Calculated properties

[r²SCAN+rVV10] BiCoLa3 in Pm: Fermi-level DOS projected onto La 5d orbitals (per eV per La atom) = 0.61, Fermi-level DOS projected onto La 4f orbitals (per eV per La atom) = 0.067, Fermi-level DOS projected onto Co 3d orbitals (per eV per Co atom) = 0.47, Fermi-level DOS projected onto Bi 6s orbitals (per eV per Bi atom) = 0.012, Fermi-level DOS projected onto Bi 6p orbitals (per eV per Bi atom) = 0.076
[DFT-r2SCAN] YCo2Ge2 in P4/nmm: Fermi-level DOS projected onto Y 4d orbitals (per eV per Y atom) = 0.59, Fermi-level DOS projected onto Co 3d orbitals (per eV per Co atom) = 0.82, Fermi-level DOS projected onto Ge 4s orbitals (per eV per Ge atom) = 0.022, Fermi-level DOS projected onto Ge 4p orbitals (per eV per Ge atom) = 0.28
[DFT-r2SCAN] CuMg15 in P-6m2: Fermi-level DOS projected onto Cu 3d orbitals (per eV per Cu atom) = 0.061
[DFT-r2SCAN] ZnAuPd in I4mm: Fermi-level DOS projected onto Pd 4d orbitals (per eV per Pd atom) = 0.26, Fermi-level DOS projected onto Au 5d orbitals (per eV per Au atom) = 0.070, Fermi-level DOS projected onto Zn 3d orbitals (per eV per Zn atom) = 0.008
[DFT-r2SCAN] AgAu3Zn4 in R-3m: Fermi-level DOS projected onto Ag 4d orbitals (per eV per Ag atom) = 0.032, Fermi-level DOS projected onto Au 5d orbitals (per eV per Au atom) = 0.055, Fermi-level DOS projected onto Zn 3d orbitals (per eV per Zn atom) = 0.005
[DFT-r2SCAN] BiZn3Ba3 in P6_3/m: Fermi-level DOS projected onto Ba 5d orbitals (per eV per Ba atom) = 0.58, Fermi-level DOS projected onto Zn 3d orbitals (per eV per Zn atom) = 0.004, Fermi-level DOS projected onto Bi 6s orbitals (per eV per Bi atom) = 0.016, Fermi-level DOS projected onto Bi 6p orbitals (per eV per Bi atom) = 0.13
[DFT-r2SCAN] Ta3W5 in P4/mmm: Fermi-level DOS projected onto Ta 5d orbitals (per eV per Ta atom) = 0.33, Fermi-level DOS projected onto W 5d orbitals (per eV per W atom) = 0.33
[DFT-r2SCAN] AlAg3Sr2 in Cm: Fermi-level DOS projected onto Sr 4d orbitals (per eV per Sr atom) = 0.61, Fermi-level DOS projected onto Ag 4d orbitals (per eV per Ag atom) = 0.048, Fermi-level DOS projected onto Al 3p orbitals (per eV per Al atom) = 1.40
[DFT-r2SCAN] ZnFe6Ge6 in P6/mmm: Fermi-level DOS projected onto Fe 3d orbitals (per eV per Fe atom) = 0.48, Fermi-level DOS projected onto Zn 3d orbitals (per eV per Zn atom) = 0.007, Fermi-level DOS projected onto Ge 4s orbitals (per eV per Ge atom) = 0.032, Fermi-level DOS projected onto Ge 4p orbitals (per eV per Ge atom) = 0.17
[DFT-r2SCAN] filled skutterudite Ru4EuSb12: Fermi-level DOS projected onto Eu 5d orbitals (per eV per Eu atom) = 0.11, Fermi-level DOS projected onto Eu 4f orbitals (per eV per Eu atom) = 0.98, Fermi-level DOS projected onto Ru 4d orbitals (per eV per Ru atom) = 0.78, Fermi-level DOS projected onto Sb 5s orbitals (per eV per Sb atom) = 0.011, Fermi-level DOS projected onto Sb 5p orbitals (per eV per Sb atom) = 0.42
[DFT-r2SCAN] Mo2Fe3B2 in Cmmm: Fermi-level DOS projected onto Mo 4d orbitals (per eV per Mo atom) = 0.64, Fermi-level DOS projected onto Fe 3d orbitals (per eV per Fe atom) = 0.46, Fermi-level DOS projected onto B 2p orbitals (per eV per B atom) = 0.065
[DFT-r2SCAN] Fe3Nb in R-3m: Fermi-level DOS projected onto Nb 4d orbitals (per eV per Nb atom) = 1.39, Fermi-level DOS projected onto Fe 3d orbitals (per eV per Fe atom) = 0.78
[DFT-r2SCAN] ruthenium diboride in Pmmn: Fermi-level DOS projected onto Ru 4d orbitals (per eV per Ru atom) = 0.34, Fermi-level DOS projected onto B 2p orbitals (per eV per B atom) = 0.091
[DFT-r2SCAN] Zr4UN5 in I4/m: Fermi-level DOS projected onto U 6d orbitals (per eV per U atom) = 0.12, Fermi-level DOS projected onto U 5f orbitals (per eV per U atom) = 1.79, Fermi-level DOS projected onto Zr 4d orbitals (per eV per Zr atom) = 0.42, Fermi-level DOS projected onto N 2p orbitals (per eV per N atom) = 0.050
[DFT-r2SCAN] Pt2LaSr3 in C2/m: Fermi-level DOS projected onto Sr 4d orbitals (per eV per Sr atom) = 0.44, Fermi-level DOS projected onto La 5d orbitals (per eV per La atom) = 0.79, Fermi-level DOS projected onto La 4f orbitals (per eV per La atom) = 0.049, Fermi-level DOS projected onto Pt 5d orbitals (per eV per Pt atom) = 0.069
[r²SCAN+rVV10] SnRb3Sb3 in Cm: Fermi-level DOS projected onto Sn 5s orbitals (per eV per Sn atom) = 0.002, Fermi-level DOS projected onto Sn 5p orbitals (per eV per Sn atom) = 0.010, Fermi-level DOS projected onto Sb 5s orbitals (per eV per Sb atom) = 0.003, Fermi-level DOS projected onto Sb 5p orbitals (per eV per Sb atom) = 0.026
[DFT-r2SCAN] WAl12 in Im-3: Fermi-level DOS projected onto W 5d orbitals (per eV per W atom) = 0.48, Fermi-level DOS projected onto Al 3p orbitals (per eV per Al atom) = 0.18
[DFT-r2SCAN] AlNi3Sc2 in P6_3/mmc: Fermi-level DOS projected onto Sc 3d orbitals (per eV per Sc atom) = 0.66, Fermi-level DOS projected onto Ni 3d orbitals (per eV per Ni atom) = 0.45, Fermi-level DOS projected onto Al 3p orbitals (per eV per Al atom) = 0.66
[r²SCAN+rVV10] LiO8 in R-3m: Fermi-level DOS projected onto O 2p orbitals (per eV per O atom) = 0.029
[DFT-r2SCAN] Fe4NbZr5 in P4/mmm: Fermi-level DOS projected onto Zr 4d orbitals (per eV per Zr atom) = 0.46, Fermi-level DOS projected onto Nb 4d orbitals (per eV per Nb atom) = 0.99, Fermi-level DOS projected onto Fe 3d orbitals (per eV per Fe atom) = 0.53
[r²SCAN+rVV10] AuCa3Sb2 in Pnma: Fermi-level DOS projected onto Ca 3d orbitals (per eV per Ca atom) = 0.31, Fermi-level DOS projected onto Au 5d orbitals (per eV per Au atom) = 0.041, Fermi-level DOS projected onto Sb 5s orbitals (per eV per Sb atom) = 0.009, Fermi-level DOS projected onto Sb 5p orbitals (per eV per Sb atom) = 0.14
[DFT-r2SCAN] rhombohedral Co7Gd2: Fermi-level DOS projected onto Gd 5d orbitals (per eV per Gd atom) = 0.39, Fermi-level DOS projected onto Gd 4f orbitals (per eV per Gd atom) = 0.020, Fermi-level DOS projected onto Co 3d orbitals (per eV per Co atom) = 1.02
[DFT-r2SCAN] ZnRu4Zr5 in P4/mmm: Fermi-level DOS projected onto Zr 4d orbitals (per eV per Zr atom) = 0.20, Fermi-level DOS projected onto Ru 4d orbitals (per eV per Ru atom) = 0.12, Fermi-level DOS projected onto Zn 3d orbitals (per eV per Zn atom) = 0.003
[DFT-r2SCAN] CuPt2Sc4 in R-3m: Fermi-level DOS projected onto Sc 3d orbitals (per eV per Sc atom) = 0.73, Fermi-level DOS projected onto Pt 5d orbitals (per eV per Pt atom) = 0.15, Fermi-level DOS projected onto Cu 3d orbitals (per eV per Cu atom) = 0.18
[DFT-r2SCAN] In5AuY in P4/mmm: Fermi-level DOS projected onto Y 4d orbitals (per eV per Y atom) = 0.46, Fermi-level DOS projected onto Au 5d orbitals (per eV per Au atom) = 0.11, Fermi-level DOS projected onto In 5s orbitals (per eV per In atom) = 0.12, Fermi-level DOS projected onto In 5p orbitals (per eV per In atom) = 0.25
[DFT-r2SCAN] AuPt2Ba4 in I-42d: Fermi-level DOS projected onto Ba 5d orbitals (per eV per Ba atom) = 0.58, Fermi-level DOS projected onto Pt 5d orbitals (per eV per Pt atom) = 0.082, Fermi-level DOS projected onto Au 5d orbitals (per eV per Au atom) = 0.023
[DFT-r2SCAN] ScTaP in Pnma: Fermi-level DOS projected onto Sc 3d orbitals (per eV per Sc atom) = 0.51, Fermi-level DOS projected onto Ta 5d orbitals (per eV per Ta atom) = 0.49, Fermi-level DOS projected onto P 3p orbitals (per eV per P atom) = 0.048
[DFT-r2SCAN] VZr2S4 in C2/m: Fermi-level DOS projected onto Zr 4d orbitals (per eV per Zr atom) = 0.76, Fermi-level DOS projected onto V 3d orbitals (per eV per V atom) = 0.46, Fermi-level DOS projected onto S 3p orbitals (per eV per S atom) = 0.084
[r²SCAN+rVV10] ScP2Se6 in R3: Fermi-level DOS projected onto Sc 3d orbitals (per eV per Sc atom) = 0.31, Fermi-level DOS projected onto P 3p orbitals (per eV per P atom) = 0.051, Fermi-level DOS projected onto Se 4p orbitals (per eV per Se atom) = 0.86
[DFT-r2SCAN] Ir3CoLa2Si4 in P-4m2: Fermi-level DOS projected onto La 5d orbitals (per eV per La atom) = 0.71, Fermi-level DOS projected onto La 4f orbitals (per eV per La atom) = 0.092, Fermi-level DOS projected onto Co 3d orbitals (per eV per Co atom) = 0.74, Fermi-level DOS projected onto Ir 5d orbitals (per eV per Ir atom) = 0.48, Fermi-level DOS projected onto Si 3p orbitals (per eV per Si atom) = 0.40
[DFT-r2SCAN] calcium triphosphide in P-1: Fermi-level DOS projected onto Ca 3d orbitals (per eV per Ca atom) = 0.002, Fermi-level DOS projected onto P 3p orbitals (per eV per P atom) = 0.004
[DFT-r2SCAN] Ba3Rh4Si16 in I4/mmm: Fermi-level DOS projected onto Ba 5d orbitals (per eV per Ba atom) = 0.27, Fermi-level DOS projected onto Rh 4d orbitals (per eV per Rh atom) = 0.31, Fermi-level DOS projected onto Si 3p orbitals (per eV per Si atom) = 0.38